Calculated properties

r²SCAN on HSE06 geometries run on MgO (magnesia), phosphorus substituting for oxygen (P_O), spin-1 center with charge +1, near-D3d configuration (remark: such values missed their lab check; not corrected for spin contamination) finished: zero-field splitting D (spin-spin part only) = 7758 MHz, size of the zero-field splitting E (spin-spin part only) = 0.00 MHz
RPBE run on single Mo adatom on the Ta(110) surface whose outermost layer is one-quarter In (remark: the same calculation in r2SCAN+rVV10 missed its lab check on metal adatoms; the added element's arrangement is assumed) finished: adsorption energy from the free atom (negative if bound) = -4.163 eV
harmonic transition-state theory on optB88-vdW//rev-vdW-DF2 run on dissociation of adsorbed CH₃CH₂CH₂C into CH₃CH₂CHC* and H* on Si-terminated CoSi₂(111) (remark: the same calculation in rev-vdW-DF2 missed its lab check on barriers) finished: log10 of the forward rate constant in s⁻¹ (200 °C) = 6.1, log10 of the forward rate constant in s⁻¹ (300 °C) = 7.4, log10 of the forward rate constant in s⁻¹ (400 °C) = 8.3, log10 of the backward rate constant in s⁻¹ (300 °C, per site at unit coverages) = 5.3
r²SCAN + harmonic transition-state theory run on TaC (tantalum monocarbide) (space group Fm3̄m), Bᵢ migration (remark: not checked against measurements; most of the impurity would be trapped at vacancies, so a measured diffusivity would be lower) finished: log10 of the diffusivity in m²/s (100 °C) = -24.3, log10 of the diffusivity in m²/s (400 °C) = -16.5, log10 of the diffusivity in m²/s (800 °C) = -12.9, activation energy of diffusion (Arrhenius slope at 400 °C) = 1.29 eV, log10 of the diffusion prefactor D0 in m²/s (400 °C) = -6.9
HSE06 on r²SCAN geometries run on a-InGaZnO (In:Ga:Zn = 1:3:2), O atom (bonded to 2 Ga and 1 Zn at 1.86 to 2.04 Å), pristine structure from quench run 4 (remark: such values missed their lab check; a learned potential made the glass) finished: quadrupole coupling C_Q of ¹⁷O = -6.34 MHz
RPBE//rev-vdW-DF2 run on an adlayer of NH2 on Al-terminated RuAl(100), 1.07 nm² cell (remark: not checked against measurements; the surface itself rearranges) finished: mean formation energy per adsorbate (9.3 per nm², against NH3(g) and H2(g)) = -0.41 eV, mean formation energy per adsorbate (11.2 per nm², against NH3(g) and H2(g)) = -0.25 eV, mean formation energy per adsorbate (13.0 per nm², against NH3(g) and H2(g)) = 0.10 eV, mean formation energy per adsorbate (14.0 per nm², against NH3(g) and H2(g)) = 0.28 eV
scalar-relativistic Hartree-Fock run on isolated neutral Cu–Hf atom pair, lowest electronic state found, relative to the separated-atom limit (remark: not checked against measurements) finished: interaction energy (0.8 Å apart) = 402.9 eV, interaction energy (0.9 Å apart) = 235.7 eV
r²SCAN+rVV10 run on monolayer MoS2 on a polar monolayer of CuBiP2S6, 2×2 on 1×1 cells, the polar layer strained to fit, the polar layer's dipole towards MoS2, which lies on its side with the Cu (remark: not checked against measurements) finished: valence band edge of MoS2 relative to the vacuum below the polar layer = -6.249 eV, conduction band edge of MoS2 relative to the vacuum below the polar layer = -4.599 eV
ωB97M-V/SMD//B3LYP-D4 run on second transition state in the aqueous cleavage of the Si-N bond of SiH2(NH2)-NHSiH3 (a cluster model of hydrogen-rich nitride or polysilazane) by water, 3 further explicit waters, in pure water, associative path; at this point: H transfer finished: Si-N Wiberg bond order (bond to the leaving group) = 0.51, intrinsic atomic orbital charge on the central Si = 1.28 e, intrinsic atomic orbital charge on the leaving N = -1.03 e
B2GP-PLYP-D3(BJ)//ωB97X-D3(BJ) run on gas-phase ion-pair formation e⁻ + MoCp2Br → MoCp2⁺ + Br⁻ + e⁻ (remark: not checked against measurements) finished: thermochemical threshold energy at 0 K = 5.82 eV
HSE run on polar o-Hf₀.₂₅Zr₀.₇₅O₂ with 12.5% of the cations replaced by Gd and 3.12% of the O sites left vacant as compensation, cell and ions relaxed to zero stress, single Zr₂₁Hf₇Gd₄O₆₂ SQS cell, single-domain state, 1 along the long axis, 3 along P measured from the fluorite phase (remark: not checked against measurements; the polar phase is strongly distorted; a more distorted form of the stress-free polar phase is lower; linear only in small strains; functionals disagree widely) finished: piezoelectric constant d33,f of a clamped film (along c) = -1.79 pm/V
rev-vdW-DF2 run on *CH₃CHCH₂ → *CH₃CHCH + *H over Mo(110) (remark: this method missed its lab check) finished: activation barrier from the adsorbed reactant = 0.40 eV, energy of the transition state relative to the gas-phase reactant = -1.33 eV